Computed values

[PBE] Nb₂Ta₂CN₃ (P3m1, trigonal): unit-cell edge length a = 2.980 Å, c-axis length = 11.53 Å, density ρ = 11.27 g/cm³, average nearest-neighbor distance ⟨dNN⟩ = 2.228 Å, shortest interatomic distance = 2.217 Å
[PBE+D3(BJ)] 4H-SiC, N_{C} (site 1 of 2), substituted fraction x = 1/16: calculated maximum gap around the Fermi energy = 1.744 eV, calculated electronic gap between occupied and empty levels = 0.000 eV; vs measured: undoped SiC (4H, P63mc): band gap 3.26 eV (300 K)